{"compound": "gallium(III) nitride", "system": "N_i–Sc_Ga center, charge +2, spin 1/2, about Cs symmetry, nucleus: Ga with 3 N at 1.87 Å, 2.56 Å from the atom with the most spin", "method": "r2SCAN on HSE06 geometries", "remark": "the isotropic part lacks core polarization; in a test radical the isotropic part was over 25% off the all-electron value", "⁶⁹Ga isotropic hyperfine coupling [MHz]": 7.96, "anisotropic part (A∥ − a_iso)/2 of the ⁶⁹Ga hyperfine interaction [MHz]": 0.32}
{"compound": "N solute at the Σ = 7 (111) twist boundary in face-centred cubic Cu", "system": "interstitial segregant, 2.58 atoms/nm² of boundary", "method": "PBEsol + Landauer transport", "remark": "the same calculation in r2SCAN missed its lab check on pure metals' clean boundaries; may not be converged", "ΔRA relative to the clean boundary [fΩ m²]": 0.411, "RA [fΩ m²]": 0.517, "1 − T̄ (T̄ = mean electron transmission probability) [%]": 36.6, "Landauer conductance per unit area [×10¹⁵ S/m²]": 0.7067}
{"compound": "alpha-Al2O3", "space_group": "R-3c", "system": "As on O's site, net spin 0 μB at charge +3 and 1 μB at charge +2, in a metastable form at charge +3", "method": "DD-r2SCAN", "remark": "it has rearranged away from the named sites; one charge is never the lowest (negative U); such values missed their lab check", "photoluminescence linewidth at 0 K for recombination of a conduction-band electron with the defect in charge state +3 [eV]": 0.77, "emission linewidth at 0 K for hole capture by the +2 charge state [eV]": 0.65}
{"compound": "Sb_Hf substitutional defect in amorphous Hf41Si11N48", "system": "averaged over sites", "method": "r²SCAN", "remark": "not checked against measurements; a learned potential made the glass", "substitution energy with bulk Sb and bulk Hf as reference states [eV]": 4.01}
{"compound": "β-Ga2O3", "space_group": "C2/m", "system": "Ca on Ga's site next to N on O's site, charge +3, spin 1/2, on the O site with 3 Ga at a mean 1.91 Å and the Ga site with 6 O at a mean 2.00 Å, about C1 symmetry, nucleus: Ga with 4 O at 1.77 to 2.02 Å, 2.6 Å from the atom with the most spin", "method": "HSE", "e²qQ/h for ⁶⁹Ga [MHz]": 58.0, "quadrupole asymmetry parameter": 0.31, "Voronoi atomic spin population ρ [electrons]": 0.012, "s-projected spin magnetization within the atom's PAW sphere [electrons]": 0.003, "p-orbital spin population in the atom's PAW sphere [electrons]": 0.006, "integrated d spin density inside the atomic PAW sphere [electrons]": 0.004}
{"compound": "hydroxylated monoclinic ZrO2(-111), with 4.5 bridging OH per nm²", "system": "C atom (in C6H17HfN2O; bonded to 3 H and N; one of 2 alike) of the adsorbed product of the step O-Hf(NEtMe)3* + H2O → O-Hf(NEtMe)2(OH)* + HNEtMe (earlier: Hf(NEtMe)4 binds at O-H and loses NEtMe as HNEtMe), coverage 0.75 per nm²", "method": "PBEsol ΔSCF on r2SCAN+rVV10 geometries", "remark": "not checked against measurements; the product may have lower forms", "C 1s core-level shift (CLS) vs. C bonded to 3 H and N in gas-phase TEMAH, averaged over 4 such atoms [eV]": -0.38}
{"compound": "gas-phase reaction Zr(NiPr2)(OMe)3 → ZrH(OMe)3 + iPrN=CMe2", "method": "ωB97M-V//PBE0-D3(BJ)", "remark": "not checked against measurements", "free energy change ΔG for the reaction at 700 K, 1 bar [kJ mol⁻¹]": 27}
{"compound": "reaction Ir(EtCp)(chd)* → Ir(cyclo[CH2CHCHCHCHCH])(EtCp)* + H* on Ir(111) precovered with 3.7 NH per nm²", "system": "1.61 nm² cell, chd: 1,3-cyclohexadiene", "method": "RPBE//rev-vdW-DF2", "remark": "the layer has a lower arrangement that the search missed; the search may have missed a lower arrangement of the layer; it binds differently on the clean surface", "ΔE_TS relative to the clean surface (gas-phase reference for both) [eV]": 0.93}
{"compound": "4H-silicon carbide", "system": "vanadium-for-Si substitution complexed with an Al-for-Si substitution, 4H polytype, charge -1, spin 1/2, on the hexagonal site of Si and the quasi-cubic site of Si, about Cs symmetry, nucleus: Si with 4 C at 1.86 to 1.89 Å, 3.1 Å from the atom with the most spin, mean of 4 alike", "method": "r2SCAN on HSE06 geometries", "remark": "the isotropic part lacks core polarization", "²⁹Si isotropic hyperfine coupling constant [MHz]": -32.7, "axial spin-dipolar term b of the ²⁹Si A-tensor (A∥ = a_iso + 2b) [MHz]": -1.63}
{"compound": "hexagonal lanthanum(III) oxide", "system": "point defect Ti_La, charge 0, spin 1/2, about Cs symmetry, nucleus: O with 1 Ti at 2.03 Å and 3 La at 2.45 to 2.51 Å, 2.03 Å from the atom with the most spin", "method": "PBEsol on HSE06 geometries", "isotropic ¹⁷O HFCC [MHz]": 3.10, "axial component of the ¹⁷O hyperfine tensor, (A∥ − A_iso)/2 [MHz]": -3.89, "¹⁷O quadrupole coupling constant [MHz]": -0.92, "Voronoi atomic spin population ρ [electrons]": 0.035}
{"compound": "breakdown of Ru(CO)2 already adsorbed on Al/Ru-terminated RuAl(110) into Ru(CO)* and CO*", "method": "optB88-vdW//rev-vdW-DF2", "remark": "this method puts whole depositions too far uphill", "surface reaction energy ΔE, each adsorbate in its own cell [eV]": 0.30}
{"compound": "a-In-Zn-O (cation ratio In:Zn = 2:1)", "system": "O atom (bonded to 4 In; to 3 In without the defect; 3.08 Å from the defect) at an O vacancy holding two H (charge +2; as one H on metal and a hydroxyl; the missing O was bonded to 3 In and 1 Zn; nearest metals In at 2.1 Å, In at 2.1 Å, In at 2.6 Å, Zn at 2.9 Å and In at 3.2 Å)", "method": "HSE06 on r2SCAN geometries", "remark": "such values missed their lab check; a learned potential made the glass", "¹⁷O C_Q [MHz]": 2.41}
{"compound": "bare Si(100)-p(2×2) with buckled dimers", "system": "reaction Si(OEt)4 → Si(OEt)3* + OEt* (dissociative adsorption), computational cell spanning 1.18 nm^2", "method": "HSE06-D3(BJ)//r2SCAN+rVV10", "remark": "r2SCAN+rVV10 missed its lab check on barriers", "energy barrier relative to the adsorbed reactants [eV]": 0.48, "E(TS) − E(separated reactants) [eV]": -1.34, "ΔE‡_rev [eV]": 1.46, "effective barrier (largest climb from any state to a later one along the reaction path) [eV]": 0.48}
{"compound": "C_i near the SiO2/4H-SiC(0001) and (000-1) interfaces (structure model 3)", "system": "0.6 Å into the amorphous SiO2 from interface 2, the C face, (000-1), of 4H-SiC against SiO2, bonded to 1 C + 1 O at charge +2, bonded to 1 C + 1 H + 2 Si at charge -2", "method": "HSE", "remark": "one site in one model; one charge is only metastable; includes a wider rearrangement of the stack; the defect moves or rebonds away from this site; this method missed its lab check; includes rebonding", "configuration coordinate displacement ΔQ for the -1/-2 transition [amu^½ Å]": 23.1}
{"compound": "thermal ALD of Ni on Ni(111) from Ni(dmap)2, then Si2H6", "system": "doses: 10 Pa for 2 s then 100 Pa for 10 s, with 5 s purges, dmap: 1-dimethylamino-2-propoxide", "method": "a mean-field microkinetic model on optB88-vdW//rev-vdW-DF2 (worse than guessing on published processes)", "remark": "this model missed its lab check; the model has no sink for the precursor's carbon, so any that stays limits growth; unlimited, CVD-like growth from an endless supply of gas, with solid SiC favoured; the precursor alone deposits more if its residues can form a compound", "net Ni growth per cycle at 300 °C [atoms/nm²]": 0.36}
{"compound": "single Bi adatom at a close-packed step on vicinal Pt(100)", "method": "transition-state theory on PBEsol with r2SCAN+rVV10's prefactor", "remark": "the same calculation in r2SCAN+rVV10 missed its lab check on barriers", "terrace diffusion hop rate per path at 25 °C [s⁻¹]": 2.5e-06, "terrace diffusion hop rate per path at 100 °C [s⁻¹]": 0.0098, "terrace diffusion hop rate per path at 250 °C [s⁻¹]": 120, "terrace diffusion hop rate per path at 400 °C [s⁻¹]": 22000}